Simulation summary

Crystal  Case  Method  Longest distance from Ta to its first shell of neighbours [Å]  Strain normal to the (010) plane [%]
M′-type neodymium orthotantalate  (010) biaxial strain, ε = +2%  DFT (PBEsol)  2.205  -2.612